formula & case & functional & remark & log10 of the high-pressure-limit rate constant (cm³ molecule⁻¹ s⁻¹) at 100 °C & log10 of the high-pressure-limit rate constant (cm³ molecule⁻¹ s⁻¹) at 200 °C & log10 of the high-pressure-limit rate constant (cm³ molecule⁻¹ s⁻¹) at 300 °C & log10 of the high-pressure-limit rate constant (cm³ molecule⁻¹ s⁻¹) at 400 °C \\
\hline
Ga(C$_{2}$H$_{5}$)$_{3}$ + NH$_{2}$ → Ga(C$_{2}$H$_{4}$)(C$_{2}$H$_{5}$)$_{2}$ + NH$_{3}$ (abstraction, gas phase) & - & transition-state theory with Eckart tunneling on PW6B95-D3(BJ)//ωB97X-D3(BJ) & overstated, as the saddle lies below the reactants & -9.2 & -9.2 & -9.3 & -9.5 \\
insertion reaction SiH$_{2}$I$_{2}$ + SiHCl → SiH$_{2}$ClSiHI$_{2}$ in the gas phase & - & transition-state theory with Eckart tunneling on CCSD(T)//ωB97X-D3(BJ) & the same calculation in ωB97M-V missed its lab check on rates; may be far slower at low pressure; its basis overbinds saddles with such heavy atoms, so the barrier is probably too low & -14.8 & -14.8 & -14.7 & -14.6 \\
gas-phase reaction Pt(CH$_{2}$CHCH$_{2}$)$_{2}$ + HI → Pt(CH$_{2}$CHCH$_{2}$)I + CH$_{3}$CHCH$_{2}$ & - & transition-state theory with Eckart tunneling on PBE0-D3(BJ)//ωB97X-D3(BJ) & the same calculation in ωB97M-V missed its lab check on rates & -16.0 & -15.4 & -15.0 & -14.7 \\
gas-phase ligand exchange Ta((CH3)3CN)(N(CH3)2)3 + BH3 → TaH((CH3)3CN)(N(CH3)2)2 + BH2N(CH3)2 & - & transition-state theory with Eckart tunneling on PW6B95-D3(BJ)//ωB97X-D3(BJ) & not checked against measurements; in ωB97M-V at 300 °C it's limited by collisions, so only an upper bound; overstated, as the saddle lies below the reactants & -9.2 & -9.2 & -9.1 & -9.1 \\
gas-phase ligand exchange Ti(N(CH3)2)3Cp + Si2H6 → TiH(N(CH3)2)2Cp + CH3N(CH3)SiH2SiH3 & - & transition-state theory with Eckart tunneling on PW6B95-D3(BJ)//ωB97X-D3(BJ) & not checked against measurements & -22.6 & -21.3 & -20.4 & -19.7 \\
gas-phase protolysis Rh(CH2CHCH2)3 + CH3C(O)OH → Rh(CH2CHCH2)2(CH3C(O)O) + CH3CHCH2 & - & transition-state theory with Eckart tunneling on PW6B95-D3(BJ)//ωB97X-D3(BJ) & the same calculation in ωB97M-V missed its lab check on rates; part of the path wasn't followed, so the barrier may be higher & -23.0 & -21.5 & -20.4 & -19.6 \\
the gas-phase protolysis Pt(acac)2 + H2O2 → Pt(acac)(OOH) + Hacac & Hacac: acetylacetone (enol), acac: acetylacetonate & transition-state theory with Eckart tunneling on PW6B95-D3(BJ)//ωB97X-D3(BJ) & the same calculation in ωB97M-V missed its lab check on rates; in ωB97M-V at 300 °C it's limited by the products' separation, so only an upper bound; part of the path wasn't followed, so the barrier may be higher; a far lower saddle may exist; a second search found a slower path, over a saddle & -25.0 & -21.2 & -18.8 & -17.6 \\
the gas-phase protolysis MoO2F2 + (CH3)2NNH2 → MoO2(CH3N(CH3)NH)F + HF & - & transition-state theory with Eckart tunneling on PBE0-D3(BJ)//ωB97X-D3(BJ) & the same calculation in ωB97M-V missed its lab check on rates & -15.3 & -15.3 & -15.3 & -15.3 \\
gas-phase silylation Cu(acac)2 + SiHCl$_{3}$ → Cu(SiCl$_{3}$)(acac) + Hacac & Hacac: acetylacetone (enol), acac: acetylacetonate & transition-state theory with Eckart tunneling on PBE0-D3(BJ)//ωB97X-D3(BJ) & not checked against measurements & -30.0 & -26.8 & -24.8 & -23.3 \\
gas-phase reaction SiHCl$_{3}$ + CH$_{3}$SH → SiCl$_{3}$SCH$_{3}$ + H$_{2}$ & - & transition-state theory with Eckart tunneling on PBE0-D3(BJ)//ωB97X-D3(BJ) & the same calculation in ωB97M-V missed its lab check on rates & -36.0 & -31.5 & -28.6 & -26.4 \\
the gas-phase protolysis ReF6 + N2H4 → Re(NH2NH)F5 + HF & - & transition-state theory with Eckart tunneling on PBE0-D3(BJ)//ωB97X-D3(BJ) & the same calculation in ωB97M-V missed its lab check on rates; strong spin-orbit coupling is left out & -16.6 & -16.3 & -16.1 & -15.9 \\
gas-phase reaction Ti(OH)F$_{3}$ + H$_{2}$O → Ti(OH)$_{2}$F$_{2}$ + HF & - & transition-state theory with Eckart tunneling on CCSD(T)//ωB97X-D3(BJ) & the same calculation in ωB97M-V missed its lab check on rates; its basis overbinds saddles with such heavy atoms, so the barrier is probably too low & -18.7 & -17.7 & -17.0 & -16.5 \\
gas-phase ligand exchange between Al(N(CH$_{3}$)$_{2}$)3 and Si$_{2}$H$_{6}$ yielding AlH(N(CH$_{3}$)$_{2}$)2 and CH$_{3}$N(CH$_{3}$)SiH$_{2}$SiH$_{3}$ & - & transition-state theory with Eckart tunneling on PBE0-D3(BJ)//ωB97X-D3(BJ) & not checked against measurements & -16.5 & -16.2 & -16.0 & -15.8 \\
gas-phase reaction MoOCl$_{3}$ + HCOOH → MoO(HCOO)Cl$_{2}$ + HCl & - & transition-state theory with Eckart tunneling on ωB97M-V//ωB97X-D3(BJ) & this method missed its lab check on rates; overstated, as the saddle lies below the reactants & -14.5 & -14.6 & -14.7 & -14.7 \\
gas-phase ligand exchange Rh(acac)(cod) + AlCl3 → Rh(cod)Cl + Al(acac)Cl2 & acac: acetylacetonate, cod: 1,5-cyclooctadiene & transition-state theory with Eckart tunneling on PBE0-D3(BJ)//ωB97X-D3(BJ) & not checked against measurements; a lower saddle may exist; a far lower saddle may exist; overstated, as the saddle lies below the reactants & -10.7 & -11.7 & -12.4 & -12.9 \\
gas-phase reaction of Ru(CH$_{2}$CHCH$_{2}$)$_{2}$ with SiH$_{2}$Cl$_{2}$ giving the oxidative-addition product Ru(CH$_{2}$CHCH$_{2}$)$_{2}$(SiH$_{2}$Cl)Cl & - & transition-state theory with Eckart tunneling on ωB97M-V//ωB97X-D3(BJ) & this method missed its lab check on rates; overstated, as the saddle lies below the reactants; may be far slower at low pressure & -9.9 & -11.0 & -11.9 & -12.4 \\